Computed values

- quartz (silicon(IV) oxide) (P3_221), (0001) surface plane, 9.2 Å film: HSE computed band gap 5.23 eV; vs lab value: bulk SiO2 (quartz, P3121): band gap = 9.0 eV (approximate)
- GaAgSSe (Cc), (010) surface plane, 4.1 Å film: PET-MAD-S 1.6 (machine-learned potential) surface energy 0.34 J/m2
- ordered In0.2Ga0.8As0.4P0.6 (P1): PET-OMat-S+D3(BJ) (machine-learned potential) volume 22.2 Å³/atom
- ordered GaSe0.875S0.125, neutral Se vacancy defect (VSe) (site 1 of 3) in a sheet, 32-atom cell: GGA-PBEsol electron affinity 4.56 eV
- molybdenum: r²SCAN+SOC density of states within about 0.2 eV of the Fermi level 0.563 states/eV per atom, mean Fermi velocity 8.286 10⁵ m/s
- SiSn (P3m1), Bi substituting for Sn (next to 4 Sn), 1 in 12: LDA density of states within about 0.4 eV of the Fermi level 0.193 states/eV per atom
- PtZrSiGe (Pmm2): LDA energy of formation -0.69 eV/atom
- NbTi2CN2 (P3m1): r²SCAN lattice constant a 3.058 Å, lattice constant c 7.514 Å